First-principles data

amorphous TiO₂ with 4.1 OH/nm², reaction O-[C4H12NSi]* + MoCl5 → O-MoCl4* + [C4H12NSi]Cl* at a full inhibitor layer of bis(dimethylamino)dimethylsilane (bound by SiMe2(NMe2)2 + H* → SiC4H12N* + C2H7N; 2.0 per nm²), less one molecule per cell,, 10 Pa gas pressure, 1.46 nm² cell; transition-state theory on r²SCAN+rVV10 (remark: not checked against measurements; an unconfirmed saddle; one patch of a glass that a learned potential made; the product can fall back, so it assumes a further step that takes 1 s; with estimated vibrations); log10 of the net rate per site in s⁻¹ at 250 °C, ignoring competing reactions: -7.2; log10 of the net rate per site in s⁻¹ at 400 °C, ignoring competing reactions: -7.8; log10 of the net rate per site in s⁻¹ at 550 °C, ignoring competing reactions: -8.9
HfZrO4 (Pc), vacancy of Hf next to a vacancy of O, polar orthorhombic phase, Hf and Zr in alternate (001) planes, charge -1, spin 1/2, on the O site with 2 Hf and 1 Zr at a mean 2.11 Å, about C1 symmetry, nucleus: O with 2 Hf at 2.06 to 2.13 Å, 1 O at 2.22 Å and 1 Zr at 2.23 Å, 2.22 Å from the atom with the most spin; hybrid DFT (HSE06) (remark: this charge is never the stable one); p-orbital spin population in the atom's PAW sphere: 0.251 electrons
a-Ga₂O₃, Ga atom (bonded to 4 O; 3.97 Å from the defect) at interstitial H (charge -1; as a hydroxyl; nearest metals Ga at 2.6 Å, Ga at 2.6 Å, Ga at 2.8 Å, Ga at 2.9 Å and Ga at 3.1 Å); LAK on r²SCAN geometries (remark: such values missed their lab check; a learned potential made the glass; metals trap two of the electrons, and in HSE06 such forms are almost never as stable as charge +1; includes a lasting rearrangement of the glass); NQCC C_Q for Ga-71: 27.0 MHz
amorphous phase of InGaZnO₄ (3 K/ps quench), O atom (bonded to 1 In, 1 Ga and 1 Zn; 3.10 Å from the defect) at an O vacancy (charge +2; the missing O was bonded to 2 In, 1 Ga and 1 Zn; nearest metals Zn at 2.0 Å, In at 2.4 Å, Ga at 2.6 Å, In at 2.8 Å and Zn at 3.2 Å); DFT (r2SCAN) (remark: not checked against measurements; a learned potential made the glass; without the cell's charged background, about 0.2 eV higher per unit of positive charge; with the core hole its sign may differ); initial-state O 1s core-level binding energy shift relative to the O average in the defect-free film: -0.02 eV; defect-induced initial-state shift in the O 1s binding energy of the same atom: 0.26 eV
aqueous oxidation of the Si-H bond of Si(SiH3)(NH2)(OH)-H (a cluster model of silicon with nitrogen) by H2O2, with 3 extra water molecules treated explicitly, 1 mol L⁻¹ etchant, oxidation via a multistep mechanism; PBE0-D3(BJ)/SMD//B3LYP-D4 (remark: this method missed its lab check; the change with temperature is unreliable; probably overstates the barrier, as another protonated group would leave first); log10 of the Eyring rate constant per bond (s⁻¹) at 80 °C and 1 M etchant: 2.7
gallium phosphide, point defect W_Ga, total magnetic moment 2 μB for q = +1 and 1 μB for q = 0; DD-r²SCAN; configuration-coordinate difference ΔQ between the q = +1 and q = 0 equilibrium geometries: 1.01 amu^½ Å; ΔR_max between charge states +1 and 0: 0.03 angstrom
β-Si3N4 (P63/m), Fe on Si's site, charge -2, 4 unpaired electrons, no free-carrier scattering, 1e20 defects/cm³, averaged over directions; r²SCAN + T-matrix and Boltzmann transport (remark: this method missed its lab check on dopants that give free carriers; the defect's scattering is probably a little low; leaves out scattering by the defect's spin or reorientation; may not be converged in the phonon mesh; this method makes the pure crystal's conductivity far too high); kL (T = 200 K): 91.9 W/(m·K); kL (T = 400 K): 54.0 W/(m·K); kL (T = 600 K): 40.3 W/(m·K)
amorphous Al₂O₃ with 7.2 OH/nm², isopropoxodimethylaluminium adsorbed on a full inhibitor layer of aniline (bound by aniline + OH* → C6H6N* + H2O; 4.5 per nm²), less one molecule per cell,, surface cell area 1.11 nm²; rev-vdW-DF2//r²SCAN+rVV10 (remark: not checked against measurements; one patch of a glass that a learned potential made; the slab has a lower form); E_ads of the molecule (negative = bound): -0.82 eV
OH⁻ attack on a Si(OH)₃-N(CH₃)₂ cluster representing SiCN with Si–N bond rupture in aqueous medium, 3 extra explicit H2O, [etchant] = 1 M, associative pathway; r²SCAN-D4/SMD//B3LYP-D4 (remark: this method missed its lab check; the change with temperature is unreliable; ωB97M-V's Si-N barriers are far below those from measured etch rates); log10 of the Eyring rate constant per bond (s⁻¹) at 80 °C and 1 M etchant: 5.7
In-Ga-O in the amorphous phase (In:Ga at. ratio 1:2), Ga atom (neighbours O at 1.77, 1.78 and 1.82 Å; nearest metal Ga at 3.20 Å; 2.11 Å from the defect) at an O vacancy (charge +2; the missing O was bonded to 2 In and 1 Ga; nearest metals Ga at 2.1 Å, In at 2.4 Å, In at 2.7 Å, Ga at 3.0 Å and Ga at 3.4 Å); HSE06 ΔSCF on r²SCAN geometries (remark: not checked against measurements; a learned potential made the glass; without the cell's charged background, about 0.2 eV higher per unit of positive charge); XPS chemical shift ΔEb of the Ga 2p level relative to its mean in the defect-free film: 1.20 eV
In-Ga-Zn oxide (amorphous, 1:2:1 metal atomic ratio), metal with a share of the trapped electrons at interstitial H (charge -1; with two electrons trapped on metals); HSE06 ΔSCF on r²SCAN geometries (remark: not checked against measurements; a learned potential made the glass; without the cell's charged background, about 0.2 eV higher per unit of positive charge; some sites may ionize in a larger cell; most sites include a lasting rearrangement of the glass; most sites are probably less stable than at charge +1); mean In 3d core-level binding-energy shift over the 5 sites bonded to 3 O (relative to the In mean in the defect-free film): -0.31 eV; mean In 3d core-level binding-energy shift over the 7 sites bonded to 4 O (relative to the In mean in the defect-free film): -0.58 eV
amorphous SiO2 of ordinary density, built by bond switching, reaction Si-O + H2O → Si-OH + H-O of one molecule with one Si-O bond, mean over 3 typical bonds; rev-vdW-DF2 on r²SCAN+rVV10 geometries (remark: the same calculation in r2SCAN+rVV10 missed its lab check on reaction energies; the glass is a bond-switching model; at some sites the attacked bond doesn't fully break); energy of reaction from the separated gas molecule and glass, negative when energetically favored: 0.45 eV
In-Ga-Zn oxide (amorphous, 2:2:1 metal atomic ratio), In atom (neighbours O at 2.01, 2.10, 2.14, 2.21, 2.39 and 2.51 Å; nearest metal Ga at 2.96 Å; 2.54 Å from the defect) at interstitial H (charge +1; as a hydroxyl; nearest metals Zn at 2.3 Å, In at 2.5 Å, Zn at 2.6 Å, In at 2.6 Å and In at 2.8 Å); DFT (r2SCAN) (remark: such values missed their lab check, which had only other elements; a learned potential made the glass); ¹¹⁵In C_Q: 328 MHz; quadrupole asymmetry parameter η: 0.70
a parallel bilayer of WSe2 in AbA BcB stacking, under a vertical pressure of 0.5 GPa, sites lettered from the bottom, anions in capitals; r²SCAN+rVV10 (remark: not checked against measurements); interlayer distance between facing atomic planes: 3.216 angstrom; potential step ΔV (upper minus lower vacuum): -54.5 mV; interlayer shear mode of rigid layers: 15.1 cm-1; interlayer breathing mode frequency in the rigid-layer approximation: 27.0 cm-1; ΔEVB at K (two highest valence bands): 62 meV; site-averaged interlayer electrostatic potential difference φ_upper − φ_lower: -52.8 mV
amorphous In-Ga oxide (In:Ga = 1:1), O vacancy (charge +1; the missing O was bonded to 3 In and 1 Ga; nearest metals Ga at 2.1 Å, In at 2.1 Å, In at 2.3 Å, In at 2.5 Å and Ga at 3.3 Å); HSE06 on r²SCAN geometries (remark: not checked against measurements; a learned potential made the glass; this form is never the stable one in HSE06); overall ESR hyperfine broadening from In, Ga and H nuclei (standard deviation σ): 245.4 mT; standard deviation of the full EPR spectrum due to In, Ga and H hyperfine splittings excluding the largest-contributing nucleus: 44.8 mT; spin participation ratio (as a fraction of a cell of about 180 atoms): 0.048
amorphous SiBCN containing 8 atomic percent hydrogen (modeled as Si₂₈B₂₄N₅₄C₈H₁₀), reaction B-N + H2O → B-OH + H-N of one molecule with one B-N bond, one scissile bond of 1.45 Å picked for a low-energy TS, attacked B centre bearing 3 N, departing N bearing 1 H and 2 B at 104° and 118° to the scissile bond; transition-state theory on r²SCAN+rVV10 (remark: not checked against measurements; the glass is a bond-switching model; other bonds change too; this glass's gap and easiest reactions may be those of defects; may be several orders of magnitude too high; the attacked bond doesn't fully break; no tunnelling or back reaction); lg r at 25 °C (reaction frequency r per bond in s⁻¹, gas uptake equilibrated at 1 bar): 1.6